[optB88-vdW//rev-vdW-DF2] dissociation of adsorbed H2O2 into 2 adsorbed OH on Ir(111) at a Cl precoverage of 7.8 nm⁻², simulation cell of 1.03 nm² in the surface plane (remark: the same calculation in rev-vdW-DF2 missed its lab check on clean surfaces' barriers; the layer rearranges into a higher form than its reference, and a lower one may exist; the saddle has no imaginary mode on a rigid slab; the search may have missed a lower arrangement of the layer; the saddle is mainly another motion than the bond's breaking): activation barrier from the adsorbed reactant = 0.16 eV, reverse activation barrier from the separately adsorbed products = 2.05 eV
[r2SCAN+rVV10//rev-vdW-DF2] the reaction Rh(Me-amd)(CO)2* → Rh(CO)2* + Me-amd* on Rh(111) precovered with 23.5 B per nm², 1.57 nm² cell, Me-amd: N,N'-dimethylacetamidinate (remark: the same calculation in rev-vdW-DF2 missed its lab check on clean surfaces' barriers; the surface itself rearranges; an adsorbed state may be short-lived; the layer has a lower arrangement that the search missed; the search may have missed a lower arrangement of the layer; DFT didn't follow the whole path; the slab's lower magnetic state isn't used): activation barrier from the adsorbed reactant = 0.63 eV
[optB88-vdW//rev-vdW-DF2] dissociation of adsorbed HCHO into adsorbed CH2 and O on Br-precovered Mo(110) (6.2 Br atoms per nm²), simulation cell of 1.12 nm² in the surface plane (remark: the same calculation in rev-vdW-DF2 missed its lab check on clean surfaces' barriers): activation barrier from the adsorbed reactant = 0.29 eV, reverse activation barrier from the separately adsorbed products = 2.11 eV, energy of the transition state less that on the clean surface, both relative to the gas = 0.53 eV
[r2SCAN+rVV10//rev-vdW-DF2] Ru(acac)2(CO)2(ads) → Ru(CH3C(O)CHC(CH2)O)(acac)(CO)2(ads) + H(ads) on Si-precovered Ru(0001) (12.6 Si/nm²), 1.59 nm² cell, acac: acetylacetonate (remark: the same calculation in rev-vdW-DF2 missed its lab check on clean surfaces' barriers; the surface itself rearranges; an adsorbed state may be short-lived; the layer has a lower arrangement that the search missed; the search may have missed a lower arrangement of the layer; DFT didn't follow the whole path): activation barrier from the adsorbed reactant = 0.57 eV
[optB88-vdW//rev-vdW-DF2] AlH3* → AlH2* + H* on Al/Cu-terminated θ-CuAl2(101) (remark: the same calculation in rev-vdW-DF2 missed its lab check): activation barrier from the adsorbed reactant = 0.25 eV, energy of the transition state relative to the gas-phase reactant = -1.30 eV
[RPBE//rev-vdW-DF2] reaction Hf(cyclo[CCHCHCHCH])Cp(NH)Cl* → Hf(cyclo[CCHCHCHCH])Cp(NH)* + Cl* on Hf/N-terminated HfN(100): activation barrier from the adsorbed reactant = 0.90 eV
[rev-vdW-DF2] the reaction Al(CH3)3Cl* → Al(CH3)2Cl* + CH3* on Al/Cu-terminated η2-CuAl(001) (axes b < c < a) (remark: this method missed its lab check; further bonds break past the saddle): activation barrier from the adsorbed reactant = 0.10 eV
[rev-vdW-DF2] decomposition of CoCl2* to CoCl* + Cl* over Co/Si-terminated CoSi(100) in the presence of preadsorbed atomic hydrogen (15.4 atoms/nm²), simulation cell of 1.17 nm² in the surface plane (remark: this method missed its lab check on clean surfaces' barriers; the barrier may be too high, as the path starts above the reactants' lowest state): activation barrier from the adsorbed reactant = 0.95 eV, energy of the transition state relative to the gas-phase reactant = -1.96 eV, energy of the transition state less that on the clean surface, both relative to the gas = 1.37 eV
[RPBE//rev-vdW-DF2] the reaction SiFN(CH3)2* → N(CH3)2* + SiF* on Co/Si-terminated CoSi2(110) (remark: the surface itself rearranges): activation barrier from the adsorbed reactant = 0.14 eV
[RPBE//rev-vdW-DF2] the reaction (Cp)* → CHCHCHCHCH* on Al/Ru-terminated RuAl(110): activation barrier from the adsorbed reactant = 1.08 eV
[rev-vdW-DF2] reaction cyclo[CH2CH2CH2CHCHCH]* → chd* + H* on Si-terminated hexagonal MoSi2(10-11), chd: 1,3-cyclohexadiene (remark: this method missed its lab check): activation barrier from the adsorbed reactant = 0.92 eV
[r2SCAN+rVV10//rev-vdW-DF2] reaction Ni(tmeda)Cl2* → Ni(CH3N(CH3)CH2CHN(CH3)CH3)Cl2* + H* on Al/Ni-terminated NiAl(110) precovered with 5.5 C2H5 per nm², 1.64 nm² cell, tmeda: tetramethylethylenediamine (remark: the same calculation in rev-vdW-DF2 missed its lab check on clean surfaces' barriers; the layer has a lower arrangement that the search missed; the layer rearranges into a higher form than its reference, and a lower one may exist; the search may have missed a lower arrangement of the layer; the barrier may be too low, as DFT didn't follow the whole path; only an estimate, as no saddle converged; may be bound too weakly, as this method favours another spin): activation barrier from the adsorbed reactant = 2.64 eV, energy of the transition state relative to the gas-phase reactant = 1.90 eV, energy of the transition state less that on the clean surface, both relative to the gas = 1.08 eV